First-principles data

Crystal	Symmetry	Theory	Bulk elastic modulus [GPa]
HfZrN2O	Cm	MACE-MPA-0 (machine-learned potential)	197